1. triclinic Li2Pu2Br7 (P-1, triclinic): r2SCAN+rVV10 net magnetic moment μ 1.00 Bohr magnetons per atom
2. trigonal TlGaPaCl6 (P-31c, trigonal): r2SCAN+rVV10 net magnetic moment μ 0.11 Bohr magnetons per atom
3. orthorhombic MoPt2Cu (Pmmm, orthorhombic): DFT-r2SCAN net magnetic moment μ 0.00 Bohr magnetons per atom
4. trigonal K3AgNi2Cl9 (P-3m1, trigonal): r2SCAN+U net magnetic moment μ 0.00 Bohr magnetons per atom
5. tetragonal Ni4Rh3 (I4/mmm, tetragonal): DFT-r2SCAN net magnetic moment μ 0.86 Bohr magnetons per atom
6. trigonal RbBiMnF6 (P312, trigonal): r2SCAN+U net magnetic moment μ 0.56 Bohr magnetons per atom
7. KCrGeSe3 (P21/m): r2SCAN+rVV10 net magnetic moment μ 0.50 Bohr magnetons per atom
8. K2Y2UTe6 (C2/m): r2SCAN+rVV10 net magnetic moment μ 0.00 Bohr magnetons per atom
9. monoclinic Ba2ReF8 (C2/m, monoclinic): DFT-r2SCAN net magnetic moment μ 0.00 Bohr magnetons per atom
10. tetragonal CrTiWO6 (P4_2nm, tetragonal): r2SCAN+U net magnetic moment μ 0.44 Bohr magnetons per atom
11. triclinic NaAgCuF5 (P-1, triclinic): r2SCAN+U net magnetic moment μ 0.00 Bohr magnetons per atom
12. Y6PtSn2 (P-62m): DFT-r2SCAN net magnetic moment μ 0.35 Bohr magnetons per atom